Calculated properties

- tetragonal CuNa5O2Te [P4/mmm]: r2SCAN electron density-of-states effective mass 1.3 m0, conduction band effective density of states Nc at 300 K 3.8e+19 cm⁻³, energy separation to the next conduction band 1.65 eV, mh* 2.7 m0, hole DOS mass mdh 4.1 m0, Nv at 300 K 2.1e+20 cm⁻³
- Dy3BeCrS7 [P63]: r2SCAN electron density-of-states effective mass 4.9 m0, conduction band effective density of states Nc at 300 K 2.7e+20 cm⁻³, gap to the next-higher conduction band in the same spin channel 0.00 eV, mh* 0.98 m0, hole DOS mass mdh 1.5 m0, Nv at 300 K 4.5e+19 cm⁻³
- cubic La2Se4Zn [Fd-3m]: r²SCAN+rVV10 electron density-of-states effective mass 0.23 m0, conduction band effective density of states Nc at 300 K 2.8e+18 cm⁻³, energy separation to the next conduction band 1.55 eV, mh* 1.4 m0, hole DOS mass mdh 3.3 m0, Nv at 300 K 1.5e+20 cm⁻³
- trigonal GaO6PmTe [P-31c]: r2SCAN electron density-of-states effective mass 0.48 m0, conduction band effective density of states Nc at 300 K 8.4e+18 cm⁻³, energy separation to the next conduction band 0.80 eV, mh* 6.0 m0, hole DOS mass mdh 15 m0, Nv at 300 K 1.5e+21 cm⁻³
- orthorhombic CdO3Ti [Pnma]: r2SCAN electron density-of-states effective mass 1.9 m0, conduction band effective density of states Nc at 300 K 6.5e+19 cm⁻³, energy separation to the next conduction band 0.00 eV, mh* 3.4 m0, hole DOS mass mdh 4.6 m0, Nv at 300 K 2.5e+20 cm⁻³
- monoclinic BiCoO5Sn [C2/c]: r²SCAN+U electron density-of-states effective mass 10 m0, conduction band effective density of states Nc at 300 K 8.2e+20 cm⁻³, gap to the next-higher conduction band in the same spin channel 0.01 eV, mh* 4.1 m0, hole DOS mass mdh 5.2 m0, Nv at 300 K 3e+20 cm⁻³
- trigonal Br6LiNaU [P-31c]: r²SCAN+U electron density-of-states effective mass 17 m0, conduction band effective density of states Nc at 300 K 1.8e+21 cm⁻³, gap to the next-higher conduction band in the same spin channel 0.00 eV, spin splitting between the conduction band edges 1.00 eV, mh* 11 m0, hole DOS mass mdh 11 m0
- LiTlY2S4 [Cmcm]: r2SCAN electron density-of-states effective mass 0.94 m0, conduction band effective density of states Nc at 300 K 2.3e+19 cm⁻³, energy separation to the next conduction band 0.00 eV, mh* 0.83 m0, hole DOS mass mdh 0.90 m0, Nv at 300 K 2.2e+19 cm⁻³